When C on Si's site next to interstitial F in diamond cubic Si (Fd-3m) (charge 0, spin 1/2, about Cs symmetry, nucleus: Si with 4 Si at 2.35 to 2.39 Å, 5.14 Å from the atom with the most spin) is calculated with HSE06 (remark: this charge is never the stable one; probably depends on the cell's size; the isotropic part lacks core polarization), the isotropic hyperfine constant a(²⁹Si) is -50.1 MHz and the axial component b of the ²⁹Si hyperfine tensor (A∥ = a + 2b) is -1.80 MHz.
We ran HSE06 on O on C's site next to O on C's site in 4H-SiC (P63mc) (4H polytype, charge -1, spin 1/2, on the hexagonal site of C and the hexagonal site of C, about C1 symmetry, nucleus: Si with 1 O at 1.86 Å and 3 C at 1.92 to 1.94 Å, with the most spin) (remark: the isotropic part lacks core polarization) and found that its isotropic hyperfine constant a(²⁹Si) is -264 MHz and its axial component b of the ²⁹Si hyperfine tensor (A∥ = a + 2b) is -24.5 MHz.